Calculations on the C(O)-Mg(Hf) associate in monoclinic hafnium oxide with DFT-r2SCAN yield a pair binding energy (C(O)^{4+} + Mg(Hf)^{2-} -> (C(O)-Mg(Hf))^{2+}, energy released on pairing) of 3.35 eV, a pair binding energy (C(O)^{3+} + Mg(Hf)^{2-} -> (C(O)-Mg(Hf))^{+}, energy released on pairing) of 2.49 eV, a pair binding energy (C(O)^{2+} + Mg(Hf)^{2-} -> (C(O)-Mg(Hf))^{0}, energy released on pairing) of 2.01 eV, a pair binding energy (C(O)^{0} + Mg(Hf)^{2-} -> (C(O)-Mg(Hf))^{2-}, energy released on pairing) of 0.41 eV and a pair binding energy (C(O)^{2-} + Mg(Hf)^{2-} -> (C(O)-Mg(Hf))^{4-}, energy released on pairing) of -1.48 eV.